Simulation summary

With Stillinger-Weber (force field), we obtain for orthorhombic Hg2Zn3SeTe4 (Imm2, no. 44) a Voigt–Reuss–Hill shear modulus of 18.22 GPa and a VRH-averaged elastic modulus E of 48.72 GPa.